Computed values

a free-standing (001) film of 6 cation layers cut from polar orthorhombic (Pca21) Hf0.5Zr0.5O2, polar axis c, Hf and Zr in alternate planes, with 2 × (O replaced by 2 F) on each face per 26 Å² cell, faces named by its polarization as cut | HSE06 on r2SCAN+rVV10 geometries (remark: not checked against measurements) | E_rel of the parent crystal (reference: bulk monoclinic P21/c) 67.1 meV per cation
slab model of the tetragonal HfO2 (100) surface (P42/nmc, free-standing, 8 cation layers), hkl for a 3.6 × 3.6 × 5.2 Å cell, surface substitution of 1 × (2 N for 3 O) per 37 Å² cell per side | LDA on r2SCAN+rVV10 geometries (remark: not checked against measurements) | E_rel of the parent crystal (reference: bulk monoclinic P21/c) 114.6 meV per cation
slab model of the tetragonal ZrO2 (110) surface (P42/nmc, free-standing, 5 cation layers), orientation given in the axes of a 3.6 × 3.6 × 5.2 Å cell, both faces clean, constrained to its original symmetry | PBEsol on r2SCAN+rVV10 geometries (remark: not checked against measurements) | E_rel of the parent crystal (reference: bulk monoclinic P21/c) 78.7 meV per cation